At the DFT (PBEsol) level, S substituting for N (next to 2 In and 4 Sc) in ScInN2 [C2/m] (1 in 16) shows a calculated maximum gap around the Fermi energy of 1.398 eV and a calculated highest occupied to lowest unoccupied eigenvalue gap of 0.000 eV. According to HSE06@PBE, monoclinic indium gallium nitride InGa$_2$N$_3$ [No. 8] has a calculated maximum gap around the Fermi energy of 1.786 eV and a calculated highest occupied to lowest unoccupied eigenvalue gap of 1.786 eV.